Calculated properties

crystal  symmetry  system  method  remark  result  measured
CsCdP  P-6m2, hexagonal  -  DFT-LDA  -  effective mass of electrons 0.07 m_e  -
CaInSiH  P3m1, trigonal  -  rSCAN  -  calculated band-gap energy 0.58 eV  -
WAl  P-1, triclinic  on the lattice of WPt  DFT (PBEsol)  -  density of states within about 0.4 eV of the Fermi energy 0.497 states/eV per atom; ħω_p (directional average) 6.390 eV; orientation-averaged ρλ product 8.852 10⁻¹⁶ Ω m²  -
Hf2RuN3  Immm, orthorhombic  -  HSE06 hybrid DFT  -  formation energy from the elements -1.13 eV/atom  -
TaWGeSi3  P4mm, tetragonal  -0.8% biaxial strain in the (100) plane  HSE06 hybrid DFT  -  cell volume per atom 14.2 A^3/atom  -
InPS  P21/m, monoclinic  -  DFT (PBEsol)  -  bulk modulus K 67 GPa  -
MgZn2SeTe2  Imm2, orthorhombic  +2.25% shear strain between [100] and [010]  r2SCAN meta-GGA  -  average nearest-neighbor distance ⟨d_NN⟩ 2.547 Å; distance from zinc to the closest atom in its first coordination shell 2.472 Å; longest Zn–X distance (X = first-shell neighbor) 2.651 Å  -
V2GaN  R-3m, rhombohedral  -  PET-OMat-S (machine-learned potential)  -  frequency of the lowest Γ-point optical mode (negative values denote imaginary frequencies) 117.7 cm-1  -
SiO2  I-42d  +3% uniaxial strain along [110]  r2SCAN meta-GGA  -  strain energy 2.112 meV/atom; uniaxial normal stress (compression negative) 1.531 GPa  -
YSeF  P63mc, hexagonal  -  PBEsol+D3(BJ)  without LO-TO splitting  highest optical phonon frequency at Γ 303 cm-1  -
Cs3AsO4  P63  -  DFT (PBEsol)  -  formation energy from the elements -1.70 eV/atom  Cs3AsO4 (phase not stated): formation enthalpy = -2.1616 eV/atom (298.15 K)
ZrGeO4  I41/amd  -  HSE06 hybrid DFT  -  calculated band-gap energy 6.28 eV  -
CdI2-type SnSe2  -  +3.38% shear strain between [11-20] and [0001]  HSE06+D3  without LO-TO splitting  highest optical phonon frequency at Γ 259 cm-1  -
RbSnInBr4Cl2  C2, monoclinic  -  vdW-DF-cx  -  calculated band-gap energy 1.93 eV  -
PbWS4  P1  -  HSE06 hybrid DFT  -  calculated band-gap energy 0.00 eV  -
HgTl2PbBr4  C2/m  -  HSE06 hybrid DFT  -  calculated band-gap energy 2.42 eV  -